vdW-DF run on orthorhombic NaO₃ (sodium ozonide) (space group Imm2), (010) surface plane, film thickness 13.5 Å finished: density of states within about 0.2 eV of the Fermi level = 0.361 states/eV per atom
r2SCAN+D3(BJ)-ATM run on trigonal Nb₃WCN₃ (112̄0) surface (space group P3m1), film thickness 5.9 Å finished: surface energy = 3.54 J/m2
EAM (force field) run on orthorhombic Ag₃AuAl₂ (space group Amm2) finished: volume = 17.4 Å³/atom
DFT-PBEsol run on trigonal MgZn₃SSe₃ (112̄0) surface (space group P3m1), film thickness 9.9 Å finished: ionization energy = 5.90 eV
rMS-RPBEl run on Pd2InAl, (110) film, about 9 Å thick, with Zn for the outermost Al finished: work function = 4.48 eV
DFT-HSE06 run on orthorhombic Sr₂ZnPBi (100) surface (space group Cmc2₁), film thickness 8.8 Å finished: calculated smallest direct gap = 1.008 eV
DFT-r2SCAN run on tetragonal NbCoAl₅ (space group P4/mmm), Fe_{Co} defect, on 1 of 4 sublattice sites finished: substitution energy = 0.71 eV
DFT-r2SCAN run on rhombohedral Nb₆Cr₇ (space group R3̄m) finished: density of states within about 0.4 eV of the Fermi level = 0.935 states/eV per atom
DFT-PBEsol run on cubic Mn₅Cr₃Co₄Ge₄ (space group P4̄3m) (remark: doubtful) finished: density of states within about 0.4 eV of the Fermi level = 0.494 states/eV per atom, spin polarisation near the Fermi level = 50.64 %, largest spin moment on one atom = 2.635 μB, energy of mixing from Cr2CoGe and Mn2CoGe in the F-43m structure = -41.70 meV/atom
OFR2 run on hexagonal Hf₄C₂AsTe (space group P6̄m2), Zr_{Hf} defect (site 1 of 2), on 1 of 16 sublattice sites (remark: doubtful: it includes the strain energy of another functional's geometry) finished: substitution energy = -0.17 eV
r2SCAN+SOC run on monoclinic CaGa₄ (010) surface (space group C2/m), film thickness 9.1 Å (remark: doubtful: it includes the strain energy of another functional's geometry) finished: surface energy = 0.95 J/m2
rev-vdW-DF2 run on Cu4Si (space group I4/m), (110) surface, 11.9 Å film finished: work function = 4.43 eV
PBEsol+DMFT run on trigonal TiTaW (space group P3m1) finished: calculated band gap = 0.00 eV
DFT-r2SCAN run on monoclinic SrBi₂O₄ (space group C2/m), Zr_{Bi} defect (site 2 of 2), on 1 of 8 sublattice sites (remark: doubtful: differences from other cells or methods may come from unequal k-meshes, smearings or other settings) finished: largest spin moment on one atom = 0.127 μB
DFT-HSE06 run on orthorhombic BaMgAl₂Si (010) surface (space group Imm2), film thickness 9.2 Å (remark: doubtful) finished: density of states within about 0.2 eV of the Fermi level = 0.530 states/eV per atom
DFT-HSE06 run on rhombohedral K₃Au₃As₂ (space group R3̄m), Pb_{Au} defect, on 1 of 12 sublattice sites (remark: doubtful: the moment doesn't fit the electron count, so bands are partly filled on this k-mesh) finished: calculated gap between filled and empty levels = 0.000 eV, net spin moment of the cell = 0.750 μB, largest spin moment on one atom = 0.133 μB
DFT-PBEsol run on Ni₃Bi₂Te₂, slab model of the (001) surface, thickness t ≈ 12 Å (ordered-cell indices), As substitution at the outermost Bi sites finished: work function = 4.74 eV
DFT (LDA) run on ZrSnPtS6 (space group Cm), neutral Sn vacancy, 36-atom cell, from the pure elements (remark: doubtful: it includes the strain energy of another functional's geometry) finished: formation energy = 3.71 eV
DFT-PBEsol run on TiTa8 (space group I4/mmm), (110) surface, 13.9 Å film finished: work function = 4.88 eV
r2SCAN+D3(BJ) run on triclinic MoSCl₃ (space group P1̄), As_{S} defect, on 1 of 8 sublattice sites finished: calculated widest gap near the Fermi level = 0.470 eV, calculated gap between filled and empty levels = 0.437 eV
DFT-PBEsol run on tetragonal Ti₃MnPd₄ (space group P4/mmm) finished: elastic constant C33 = 216.6 GPa, elastic constant C44 = 60.77 GPa, Poisson's ratio (Hill average) = 0.384, longitudinal speed of sound in a polycrystal = 5.250 km/s, transverse speed of sound in a polycrystal = 2.281 km/s, elastic Debye temperature = 315.2 K
SOGGA run on monoclinic NaMn₃O₆ (010) surface (space group C2/m), film thickness 4.2 Å finished: largest spin moment on one atom = 3.099 μB
r2SCAN-L run on cubic TiMo₂Al (space group F4̄3m) finished: density of states within about 0.2 eV of the Fermi level = 1.080 states/eV per atom, mean Fermi velocity = 2.413 10⁵ m/s
DFT-HSE06 run on monoclinic Rb₂Ag₂ZrSe₂Te₂ (space group C2), Se_{Ag}⁰ defect (site 2 of 2), supercell size: 36 atoms, reference: pure elements (remark: doubtful: it includes the strain energy of another functional's geometry) finished: formation energy = 1.71 eV